When ordered Hf0.5Ti0.5O2 (space group #2) is calculated with r2SCAN shifted to the HSE06 gap, the direct-transition absorption onset at α = 1 × 10⁴ cm⁻¹ is 5.05 eV, the calculated absorption onset relative to the band gap is 0.13 eV, the direct-transition absorption onset at α = 10 × 10⁴ cm⁻¹ is 5.25 eV, the direct optical absorption coefficient α at λ = 589 nm is 0.00 per μm and the ideal solar conversion efficiency of a 0.5 micron thick PV cell without phonon-assisted absorption is 0.0 %.
When the Sr-Pt-Sn compound SrPtSn (space group #62) is calculated with r2SCAN, the avg. Bader vol. (Sr) is 18.6 Å3, the avg. Bader vol. (Pt) is 30.1 Å3 and the avg. Bader vol. (Sn) is 24.4 Å3.
We ran r2SCAN on the Sr-Pd-Al-Sn compound SrPd2AlSn (space group #129) and found that its calculated band gap is 0.00 eV.
We ran r2SCAN on Rb2LiPuF6 (rubidium lithium plutonium fluoride) (space group #225) and found that its heat of formation is -3.42 eV per atom.